Within MACE-MPA-0+D3(BJ) (machine-learned potential), AlGaInSb₃ (space group Imm2) is found to have an energy difference relative to the monoclinic Cm structure (form 1) of 0.160 meV atom⁻¹.